DFT results

| Crystal | Space group | Theory | Bulk modulus B<sub>0</sub> [GPa] |
|---|---|---|---|
| ScMg<sub>4</sub>Ca | P-6m2, no. 187 | MACE-MPA-0 (machine-learned potential) | 36 |
| PtCoSi<sub>4</sub> | P4/mmm, no. 123 | MACE-MPA-0 (machine-learned potential) | 154 |